* amorphous In-Zn mixed oxide with a molar In-to-Zn ratio of 1:2, O atom (bonded to 2 In and 2 Zn; 3.45 Å from the defect) at interstitial H (charge +1; as a hydroxyl; nearest metals Zn at 2.2 Å, Zn at 2.5 Å, In at 2.6 Å, In at 2.6 Å and In at 2.8 Å): r2SCAN (remark: such values missed their lab check; a learned potential made the glass) electric quadrupole coupling constant C_Q of the O-17 nucleus 2.78 MHz, η (EFG) 0.69
* amorphous In-Ga mixed oxide with a molar In-to-Ga ratio of 1:5, O atom (bonded to 1 In and 2 Ga; 2.83 Å from the defect) at interstitial H (charge -1; as H on metal; nearest metals Ga at 1.5 Å, Ga at 2.7 Å, Ga at 2.9 Å, In at 3.2 Å and Ga at 3.3 Å): r2SCAN (remark: such values missed their lab check; a learned potential made the glass; usually not the lowest form at this charge; includes a lasting rearrangement of the glass) electric quadrupole coupling constant C_Q of the O-17 nucleus 5.96 MHz, η (EFG) 0.26
* amorphous In-Ga mixed oxide with a molar In-to-Ga ratio of 2:1, O atom (bonded to 4 In; 3.66 Å from the defect) at interstitial H (charge -1; as a hydroxyl; nearest metals Ga at 2.5 Å, In at 2.7 Å, In at 2.8 Å, In at 3.0 Å and In at 3.1 Å): HSE06 on r²SCAN geometries (remark: such values missed their lab check; a learned potential made the glass; it may ionize in a larger cell; metals trap two of the electrons, and in HSE06 such forms are almost never as stable as charge +1; includes a lasting rearrangement of the glass) electric quadrupole coupling constant C_Q of the O-17 nucleus 1.87 MHz
* amorphous In-Ga-Zn oxide (In:Ga:Zn = 1:2:1), O atom (bonded to 1 In and 2 Ga; 3.33 Å from the defect) at an O vacancy holding one H (charge -1; as H on metal; the missing O was bonded to 1 In, 1 Ga and 1 Zn; nearest metals Ga at 1.6 Å, Zn at 1.7 Å, In at 2.5 Å, Zn at 3.2 Å and Ga at 3.2 Å): r2SCAN (remark: such values missed their lab check; a learned potential made the glass; metals trap two of the electrons, and in HSE06 such forms are almost never as stable as charge +1) electric quadrupole coupling constant C_Q of the O-17 nucleus 6.04 MHz, η (EFG) 0.15
* amorphous In-Ga oxide (In:Ga = 1:2), O atom (bonded to 1 In and 2 Ga; 2.99 Å from the defect) at an O vacancy (charge 0; the missing O was bonded to 3 In and 1 Ga; nearest metals Ga at 1.8 Å, In at 2.0 Å, In at 2.0 Å, In at 2.8 Å and In at 3.6 Å): HSE06 on r²SCAN geometries (remark: such values missed their lab check; a learned potential made the glass) electric quadrupole coupling constant C_Q of the O-17 nucleus 4.13 MHz
* amorphous In-Zn oxide (In:Zn = 2:1), O atom (bonded to 2 In and 2 Zn; 3.97 Å from the defect) at an O vacancy with one H 3.8 Å away (charge -1; as H on metal; the missing O was bonded to 3 In and 1 Zn; the metals nearest to the vacant site are Zn at 1.8 Å, In at 1.8 Å, In at 2.2 Å, Zn at 2.9 Å and In at 3.2 Å): HSE06 on r²SCAN geometries (remark: such values missed their lab check; a learned potential made the glass; it may ionize in a larger cell; metals trap two of the electrons, and in HSE06 such forms are almost never as stable as charge +1; the sign means little, as η is near 1) electric quadrupole coupling constant C_Q of the O-17 nucleus 3.27 MHz
* amorphous Ga-Zn mixed oxide with a molar Ga-to-Zn ratio of 2:1, O atom (bonded to 2 Ga and 1 Zn; 3.94 Å from the defect) at an O vacancy with one H 2.6 Å away (charge -1; as H on metal; the missing O was bonded to 3 Ga; the metals nearest to the vacant site are Ga at 1.4 Å, Ga at 1.6 Å, Ga at 2.2 Å, Ga at 3.4 Å and Zn at 3.4 Å): LAK on r²SCAN geometries (remark: such values missed their lab check; a learned potential made the glass; metals trap two of the electrons; the sign means little, as η is near 1) electric quadrupole coupling constant C_Q of the O-17 nucleus -3.79 MHz
* amorphous Ga-Zn mixed oxide with a molar Ga-to-Zn ratio of 1:1, O atom (bonded to 1 Ga and 3 Zn; 3.64 Å from the defect) at interstitial H (charge -1; as a hydroxyl; nearest metals Zn at 2.4 Å, Zn at 2.4 Å, Zn at 2.6 Å, Zn at 2.7 Å and Zn at 3.2 Å): LAK on r²SCAN geometries (remark: such values missed their lab check; a learned potential made the glass; metals trap two of the electrons; includes a lasting rearrangement of the glass; the sign means little, as η is near 1) electric quadrupole coupling constant C_Q of the O-17 nucleus 2.26 MHz
* amorphous In-Ga-Zn-O (In:Ga:Zn = 2:1:3), O atom (bonded to 3 In and 1 Zn; 3.99 Å from the defect) at an O vacancy holding two H (charge 0; as two H on metals; the missing O was bonded to 1 Ga and 3 Zn; nearest metals Zn at 1.9 Å, Zn at 2.0 Å, Zn at 2.5 Å, Ga at 3.2 Å and Zn at 3.3 Å): r2SCAN (remark: such values missed their lab check; a learned potential made the glass) electric quadrupole coupling constant C_Q of the O-17 nucleus -2.85 MHz, η (EFG) 0.47
* amorphous In-Ga-Zn-O (In:Ga:Zn = 2:3:1), O atom (bonded to 1 In, 1 Ga and 1 Zn at 1.84 to 2.06 Å), defect-free, melt-quenched sample 8: LAK on r²SCAN geometries (remark: such values missed their lab check; a learned potential made the glass) electric quadrupole coupling constant C_Q of the O-17 nucleus 5.32 MHz
* amorphous Ga-Zn mixed oxide with a molar Ga-to-Zn ratio of 1:5, O atom (bonded to 4 Zn; 3.75 Å from the defect) at interstitial H (charge -1; as a hydroxyl; nearest metals Zn at 2.3 Å, Zn at 2.3 Å, Zn at 2.4 Å, Zn at 2.4 Å and Zn at 2.5 Å): HSE06 on r²SCAN geometries (remark: such values missed their lab check; a learned potential made the glass; it may ionize in a larger cell; metals trap two of the electrons, and in HSE06 such forms are almost never as stable as charge +1; includes a lasting rearrangement of the glass; the sign means little, as η is near 1) electric quadrupole coupling constant C_Q of the O-17 nucleus 1.20 MHz
* glassy Ga2O3, O atom (bonded to 3 Ga; 2.89 Å from the defect) at an O vacancy holding one H (charge +1; as H on metal; the missing O was bonded to 3 Ga; nearest metals Ga at 1.9 Å, Ga at 2.2 Å, Ga at 2.2 Å, Ga at 3.2 Å and Ga at 3.4 Å): r2SCAN (remark: such values missed their lab check; a learned potential made the glass) electric quadrupole coupling constant C_Q of the O-17 nucleus 5.65 MHz, η (EFG) 0.15
* amorphous Ga-Zn mixed oxide with a molar Ga-to-Zn ratio of 1:2, O atom (bonded to 2 Ga and 1 Zn at 1.83 to 2.00 Å) (the higher in coupling of 2 such), defect-free, melt-quenched sample 4: r²SCAN with semicore states (remark: such values missed their lab check; a learned potential made the glass) electric quadrupole coupling constant C_Q of the O-17 nucleus 5.40 MHz
* amorphous In-Ga-Zn-O (In:Ga:Zn = 1:3:6), O atom (bonded to 2 In and 2 Zn; 2.40 Å from the defect) at an O vacancy holding one H (charge +1; as H on metal; the missing O was bonded to 1 Ga and 3 Zn; nearest metals Ga at 1.7 Å, Zn at 2.0 Å, Zn at 2.1 Å, Zn at 2.6 Å and Zn at 3.4 Å): HSE06 on r²SCAN geometries (remark: such values missed their lab check; a learned potential made the glass) electric quadrupole coupling constant C_Q of the O-17 nucleus 1.50 MHz
* amorphous In-Ga-Zn oxide (In:Ga:Zn = 1:4:1), O atom (bonded to 1 In and 2 Ga; 3.58 Å from the defect) at an O vacancy holding two H (charge +2; as one H on metal and a hydroxyl; the missing O was bonded to 1 In, 1 Ga and 2 Zn; nearest metals Zn at 1.9 Å, Zn at 2.0 Å, Ga at 2.2 Å, In at 2.4 Å and Ga at 3.5 Å): r2SCAN (remark: such values missed their lab check; a learned potential made the glass; the structure isn't a minimum in HSE06) electric quadrupole coupling constant C_Q of the O-17 nucleus 5.18 MHz, η (EFG) 0.15
* amorphous InGaZnO4 (cooled at 270 K/ps), O atom (bonded to 3 In; 3.22 Å from the defect) at an O vacancy with one H 4.6 Å away (charge +1; as H on metal; the missing O was bonded to 1 In and 3 Zn; the metals nearest to the vacant site are Zn at 1.9 Å, Zn at 2.3 Å, In at 2.6 Å, Zn at 2.9 Å and Ga at 3.2 Å): HSE06 on r²SCAN geometries (remark: such values missed their lab check; a learned potential made the glass; includes a lasting rearrangement of the glass) electric quadrupole coupling constant C_Q of the O-17 nucleus 5.79 MHz